Calculated properties

The ligand transfer F* + AlCl2(CH3) → Cl* + AlFCl(CH3), which hands Cl to a top Zn atom (originally bonded to 4 F and 1 O) on fluorinated wurtzite ZnO(101̄0) with 11.9 F/nm² (1.34 nm² surface cell) was studied in r²SCAN+rVV10 (remark: the surface is metastable, as it has a lower form), where its TS Bader partial charge on the reacting Zn atom equals 1.43 e, its TS Bader partial charge on the reacting F atom equals -0.88 e, its TS Bader partial charge on the reacting Al atom equals 2.46 e and its TS Bader partial charge on the reacting Cl atom equals -0.68 e.